First-principles data

compound & space group & case & functional & remark & result \\
\hline
CoSn$_{2}$ & I4/mcm, No. 140 & Ta$_\text{Sn}$, 1/16 substitution & r2SCAN+SOC & - & average DOS within approximately ±0.4 eV of the Fermi level 0.506 states/eV per atom \\
V2W & P-3m1 & (10-10) surface, 3.7 Å film & v2-sregTM & - & average DOS within approximately ±0.2 eV of the Fermi level 1.285 states/eV per atom \\
MgAsP & Pna21 & - & WC & - & CBM effective mass 0.48 mₑ \\
Ta2W4Mo & Cm & - & HSE06 & doubtful: it includes the strain energy of another functional's geometry & formation enthalpy -0.09 eV/atom \\